Simulation summary

Calculations on a (010) slab of MnCO3 in P2/c, No. 13 (14.3 Å thick film) with vdW-DF-C09 (remark: not the ground state) yield a largest spin moment on one atom of 4.621 μB.
Calculations on a (101) slab of Ti2V2Mn in I4/mmm, No. 139 (11.8 Å thick film) with r2SCAN yield a mean distance to the nearest neighbour of 2.430 Å, a distance between the film's outermost nuclei of 11.02 Å and a shortest distance between two atoms of 2.311 Å.
With r2SCAN, we obtain for a Cd dopant on a Sb site (CdSb) in alpha-Cs3Sb2Cl9 in P-3m1, No. 164 (x_Cd = 16.7%) a lattice constant a of 7.569 Å, a lattice constant c of 9.247 Å, a mean distance from the doped site to its 6 nearest neighbours of 2.651 Å and a change in volume per atom of -2.264 %.
Calculations on Co7Al11Ge in P-1, No. 2 (two solute atoms far from each other) with vdW-DF2 (remark: doubtful: it includes the strain energy of another functional's geometry) yield an interaction energy of the pair (negative for attraction) of 0.045 eV.
With MVS, we obtain for a (110) slab of CsCl-type NpTe (15.7 Å thick film) a calculated band gap of 0.00 eV.
With r2SCAN, we obtain for a (11-20) slab of TaCrGaC in P-3m1, No. 164 (7.5 Å thick film) (remark: doubtful) a work function of 3.91 eV.
With LDA, we obtain for a neutral Mg-on-Ga antisite in MgRuNiGa in F-43m (32-atom cell, from the pure elements) (remark: doubtful: it includes the strain energy of another functional's geometry) a formation energy of 1.06 eV.
With r2SCAN, we obtain for Pb substituting for Ru (site 2 of 3) in BiRu3O6 in R3 (1 in 9) a density of states within about 0.4 eV of the Fermi level of 0.573 states/eV per atom.
Calculations on a Mo dopant on a Zr site (MoZr) (site 3 of 3) in HfZr3C2N2 in Pmm2, No. 25 (1 out of 12) with OFR2 (remark: doubtful: it includes the strain energy of another functional's geometry) yield a substitution energy of 2.50 eV.
Calculations on Bi2As2Se4TeS in P2/m with rev-vdW-DF2 (remark: doubtful: the gap is so narrow that the bands may be inverted) yield a hole mass (harmonic mean over directions) of 0.240 m_e.
Calculations on tetragonal perovskite SrNbO3 in I4/mcm, No. 140 with N12 yield a calculated band gap of 0.00 eV.
With LMBJ, we obtain for C substituting for O (6-fold site) in BaZrO3 in I4/mcm (16.7% C) a net spin moment of the cell of 2 μB and a largest spin moment on one atom of 0.752 μB.
With r2SCAN, we obtain for a Sn dopant on an Al site (SnAl) (next to 8 Al, 2 Cu and 2 Ti) in TiAgCuAl9 in P4mm, No. 99 (1 out of 36) a density of states within about 0.4 eV of the Fermi level of 0.354 states/eV per atom.
Calculations on HfSnPtSe6 in R3, No. 146 with r2SCAN+rVV10 (remark: doubtful: it includes the strain energy of another functional's geometry) yield a formation energy of -0.76 eV per atom.
With r2SCAN, we obtain for a (100) slab of CaCu2GeS4 in I-42m, No. 121 (14.5 Å thick film) an ionization potential of 5.16 eV.
With PBEsol, we obtain for LaZn2In in Pmma, No. 51 a lowest optical phonon at the zone centre (negative if imaginary) of 32.22 cm⁻¹.
With r2SCAN+D3(BJ)-ATM, we obtain for Cu3AsSe4 in Pmn21, No. 31 a density of states within about 0.4 eV of the Fermi level of 0.300 states/eV per atom.
Calculations on a (100) slab of SrCuZnGe2 in P4/nmm, No. 129 (6.4 Å thick film) with LDA (remark: doubtful) yield a density of states within about 0.2 eV of the Fermi level of 0.478 states/eV per atom.
Calculations on a Se dopant on a Cl site (SeCl) in LiBaInCl6 in P312, No. 149 (x_Se = 16.7%) with TPSSh (remark: doubtful) yield a calculated widest gap near the Fermi level of 1.797 eV.
Calculations on the (010) surface of BaAgBiTe3 in P21/m (9.0 Å film) with HISS yield a calculated band gap of 1.87 eV.
With LAK, we obtain for Ga3Al3N5Sb in P3m1, No. 156 (remark: doubtful: it includes the strain energy of another functional's geometry) a formation energy of -0.93 eV per atom.
With LDA, we obtain for a neutral Pb-site vacancy (VPb) (next to 2 Se and 4 Te) in Pb6SSe2Te3 in P1, No. 1 (vs. pure elements, 24 atoms/cell) (remark: doubtful: it includes the strain energy of another functional's geometry) a formation energy of 1.95 eV.
Calculations on the (110) surface of Ta4Ru5Zn in P4/mmm (8.9 Å film) with r2SCAN yield a work function of 4.68 eV.
With r2SCAN, we obtain for a Rh dopant on a Cd site (RhCd) in chalcopyrite CdSnP2 in I-42d, No. 122 (1 out of 8) a calculated gap between filled and empty levels of 0.000 eV.